Q: What does r²SCAN on HSE06 geometries give for the Mg–C complex (MgHf–CO) in monoclinic hafnium(IV) oxide (charge -1, spin 1/2, on the O site with 3 Hf at a mean 2.08 Å, about C1 symmetry, nucleus: O with 4 Hf at 2.11 to 2.28 Å, 2.54 Å from the atom with the most spin) (remark: this charge is never the stable one)?
A: The net spin on the atom (in its Voronoi cell) is 0.034 electrons.